Computed values

| formula | space group | system | theory | remark | result |
|---|---|---|---|---|---|
| otherwise H-saturated Si(110) | - | reaction Si2H6(g) → Si2H5* + H* (dissociative adsorption; Si2H5 goes to the Ge atom and H to the Si atom) at two bonded surface atoms (bare Si and bare Ge), 1.25 nm² cell | rev-vdW-DF2//r²SCAN+rVV10 | r2SCAN+rVV10 missed its lab check on barriers | activation barrier (from the adsorbed state) 0.43 eV; transition-state energy (relative to the separated reactants) 0.00 eV; reverse barrier 1.85 eV; overall barrier (largest rise from any state to a later one) 0.43 eV |
| isolated neutral Tc–Bi diatomic system | - | lowest electronic state found, relative to the separate atoms | scalar-relativistic LDA | not checked against measurements | interaction energy (0.4 Å apart) 8034.2 eV; interaction energy (0.45 Å apart) 5615.3 eV; interaction energy (0.5 Å apart) 4041.4 eV; interaction energy (0.6 Å apart) 2246.7 eV; interaction energy (0.7 Å apart) 1303.5 eV; interaction energy (0.8 Å apart) 772.1 eV |
| an isolated pair of neutral Ne and Tl atoms | - | lowest electronic state found | scalar-relativistic r²SCAN | - | highest occupied orbital energy (0.25 Å apart) -2.64 eV; highest occupied orbital energy (0.3 Å apart) -2.48 eV; highest occupied orbital energy (0.35 Å apart) -3.44 eV; highest occupied orbital energy (0.4 Å apart) -4.87 eV; highest occupied orbital energy (0.45 Å apart) -5.34 eV; highest occupied orbital energy (0.5 Å apart) -5.35 eV |
| amorphous In-Ga-Zn oxide (In:Ga:Zn = 4:2:3) | - | In atom (bonded to 4 O at 2.04 to 2.10 Å), defect-free, quenched sample 6 | r²SCAN with semicore states | such values missed their lab check, which had only other elements; a learned potential made the glass | quadrupole coupling C_Q of ¹¹⁵In 178 MHz |
| anatase TiO2 supercell of 8 formula units with 1 Al and 1 Sb substituting for Ti | - | lowest arrangement found, stress-free, space group P-42m | DD-PBE0 on r²SCAN+rVV10 geometries | not checked against measurements | calculated band gap 3.71 eV |
| monoclinic HfO2 | P21/c | Ru on Hf's site, charge +1, spin 3/2, about C1 symmetry | r²SCAN on HSE06 geometries | - | net spin on all the Hf atoms 0.04 electrons; net spin on all the O atoms 0.89 electrons; net spin on all the Ru atoms 2.07 electrons |
| reaction Mo((CH3)3CN)2Cl2(g) → Mo(s) + 2 CH3C(CH2)CH3(g) + Cl2(g) + H2(g) + N2(g) | - | - | RPBE//rev-vdW-DF2 | this method missed its lab check, putting depositions too far uphill | electronic reaction energy 3.94 eV; reaction free energy with each gas at 1 bar (200 °C) 0.72 eV; reaction free energy with each gas at 1 bar (300 °C) 0.14 eV; reaction free energy with each gas at 1 bar (400 °C) -0.44 eV |
| theta-Al2O3 | - | O vacancy, charge -1, spin 1/2, on the O site with 3 Al at a mean 1.79 Å, about Cs symmetry, nucleus: O with 4 Al at 1.80 to 2.00 Å, 1.96 Å from the atom with the most spin | r²SCAN on HSE06 geometries | in a test radical the isotropic part was over 25% off the all-electron value | isotropic ¹⁷O hyperfine coupling a -4.25 MHz; axial ¹⁷O hyperfine coupling b (A∥ = a + 2b) -0.29 MHz |
| pristine Co(0001) | - | C atom (in C5H5; bonded to H and 2 C, and to Co of the surface; one of 5 alike) of reacted MgCp2 (split into C5H5Mg (on Co) and C5H5 (on Co)), coverage 1.19 per nm² | RPBE ΔSCF on r²SCAN+rVV10 geometries | its lab check passed, but had no case like this; other products may be lower | core-level C 1s binding energy (from the Fermi level, calibrated to one measured line) 284.01 eV |
| amorphous In-Ga-Zn oxide (In:Ga:Zn = 1:3:6) | - | O atom (neighbours Ga at 1.84 Å (which has 3 O), Ga at 1.84 Å (4 O), Zn at 1.97 Å (4 O); 3.09 Å from the defect) at an O vacancy (charge +1; the missing O was bonded to 2 Ga and 2 Zn; nearest metals Ga at 1.8 Å, Zn at 1.9 Å, Ga at 2.4 Å, Zn at 2.4 Å and Ga at 3.5 Å) | LAK on r²SCAN geometries | a learned potential made the glass; this form is never the stable one in HSE06 | net s spin on the atom (in its PAW sphere) 0.004 electrons; net p spin on the atom (in its PAW sphere) 0.071 electrons |
| 4H-SiC | P63mc | antisite Si on the C sublattice, 4H polytype, charge +1, spin 1/2, on the quasi-cubic site of C, about C1 symmetry, nucleus: Si with 4 C at 1.88 to 1.90 Å, 4.78 Å from the atom with the most spin | HSE06 hybrid DFT | rough, as it's sensitive to the k-mesh; the isotropic part lacks core polarization | isotropic ²⁹Si hyperfine coupling a 10.1 MHz; axial ²⁹Si hyperfine coupling b (A∥ = a + 2b) -3.72 MHz |
| clean Si(001)-(2×1) with its surface layer replaced by As | - | reaction Bi (adatom) + As (top layer) → Bi (top layer) + As (adatom) (an adatom's exchange into the top layer), 2.36 nm² cell | r²SCAN+rVV10 | - | zero-point correction to the activation barrier -0.02 eV; zero-point correction to the reaction energy 0.00 eV |
| WSi2 | I4/mmm | F_Si at the (110) stacking fault, with a shift of 1/4[1-11] | RPBE on r²SCAN geometries | not checked against measurements; a lower structure may be missing | segregation energy (on the site nearest the fault plane, negative if bound) -0.269 eV |
| aluminum adsorption system on fcc copper (110) with one adsorbed atom per cell | - | 108 Å² surface cell | LAK + Boltzmann transport | the same calculation in r2SCAN missed its lab check | diffuseness 1 - p of electron scattering (share of drift momentum lost, 0 if specular) 0.348; added resistivity times thickness per surface of a thick film (averaged over current directions) 4.59 μΩ cm nm; added resistivity times thickness per surface of a thick film (current along [1-10]) 3.67 μΩ cm nm; added resistivity times thickness per surface of a thick film (current along [001]) 5.52 μΩ cm nm; diffuse-scattering cross-section per defect 25.9 Å²; rise in resistivity times thickness over the clean surface's, scaled to one defect per nm² 3.41 μΩ cm nm |
| Ag | Fm-3m | Ag-site Al at the energy barrier top for 1/6[11-2] shear on (111) | r2SCAN meta-GGA | not checked against measurements | segregation energy (on the site nearest the fault plane, negative if bound) 0.006 eV; segregation energy (on the lowest site near the fault, negative if bound) 0.005 eV; change in the fault energy per 1% of sites (estimated for a dilute random solution) 0.5 mJ/m² |
| SiO2(0001) (α-quartz, 9.7 geminal SiOH/nm²) | - | ordered monolayer of the silanetriol C12H25F3O3Si (O-H* + R-Si(OH)3 → O-Si(OH)2R* + H2O, R = 12,12,12-trifluorododecyl), 4.87 molecules per nm², 1 per cell | r²SCAN+rVV10 on rev-vdW-DF2 geometries | not checked against measurements; the silanes aren't cross-linked; includes a rearrangement of the surface | reaction energy per molecule (from the uncoated surface and the gas, negative if favourable) -1.50 eV |
| substitutional Si on an Hf site near the amorphous HfO2/amorphous InGaZnO4 interface | - | 2.5 Å into the amorphous HfO2 from interface 2, at a site bonded to 6 O | HISS | one site in one model; includes a wider rearrangement of the stack; the same calculation in HSE06 missed its lab check | transition level above valence band of amorphous InGaZnO4 (+2/0) 1.93 eV |
| R3m-structured InGaZnO4 with 7.7×10²⁰ Ti atoms per cubic centimeter in place of 6.25% of its Zn atoms | - | crystal with Ga and Zn in separate layers, periodic array of neutral dopants, at the undoped r2SCAN lattice, no spin-orbit coupling | TASK on r²SCAN geometries | not checked against measurements | Fermi level above the conduction band edge (undoped host with as many electrons in rigid bands) 1.326 eV; density of states at the Fermi level (undoped host with as many electrons in rigid bands) 2.2e+21 per eV per cm³ |
| gaseous W(CO)3 | - | name: tricarbonyltungsten | binary-encounter-Bethe (BEB) theory on Hartree-Fock orbitals with an ωB97M-V threshold | not checked against measurements; Hartree-Fock's electronic state may differ from DFT's | total electron-impact ionization cross section at 50 eV 13.4 Å²; total electron-impact ionization cross section at 70 eV 14.3 Å²; total electron-impact ionization cross section at 100 eV 14.2 Å²; total electron-impact ionization cross section at 200 eV 11.7 Å²; total electron-impact ionization cross section at 500 eV 7.13 Å²; total electron-impact ionization cross section at 1000 eV 4.39 Å² |
| clean AlN(10-10) surface | - | F atom (in F3Si; bonded to Si; one of 2 alike) of reacted SiF4 (split into F3Si (on Al and N) and F (on Al)), coverage 1.08 per nm² | HSE06 ΔSCF on r²SCAN+rVV10 geometries | not checked against measurements; other products may be lower | core-level F 1s binding-energy shift (relative to F bonded to Si in gaseous SiF4) -2.50 eV |
| amorphous In-Ga oxide (In:Ga = 1:5) | - | Ga atom (neighbours O at 1.81, 1.84, 2.01 and 2.04 Å; nearest metal Ga at 2.82 Å; 3.49 Å from the defect) at an O vacancy (charge +1; the missing O was bonded to 3 Ga; nearest metals Ga at 1.5 Å, Ga at 1.9 Å, Ga at 2.1 Å, Ga at 3.2 Å and Ga at 3.5 Å) | LAK on r²SCAN geometries | not checked against measurements; a learned potential made the glass; the isotropic part lacks core polarization; this form is never the stable one in HSE06 | isotropic ⁶⁹Ga hyperfine coupling 95.0 MHz; principal ⁶⁹Ga hyperfine value (smallest in size) 89.0 MHz; principal ⁶⁹Ga hyperfine value (middle in size) 89.0 MHz; principal ⁶⁹Ga hyperfine value (largest in size) 107 MHz |
| the gas-phase dissociation B(iPr)Cl2 → BCl2 + iPr | - | - | B2GP-PLYP-D3(BJ)//ωB97X-D3(BJ) | not checked against measurements | bond dissociation energy at 0 K 4.15 eV |
| 3R-InSe | - | Ge dopant on a Se site, on the 3a site with 3 In neighbours at a mean 2.65 Å | r²SCAN+rVV10 with HSE06 band edges | a further charge may be stable; a charge may not be stable | lowest stable charge -2 e |
| [Ni(C3H5O3)(H2O)4]⁺(aq) | - | octahedral, triplet, ligand bound by 1 alcohol OH and 1 carboxyl O, protonated at coordinated alcohol O; ligand, in any protonation state: L-lactate | ωB97M-V/SMD//B3LYP-D4 with no outer waters | - | Wiberg bond order from Ni to the ligand's carboxyl O 0.21; Wiberg bond order from Ni to the ligand's alcohol OH 0.16; Wiberg bond order from Ni to water 0.16 |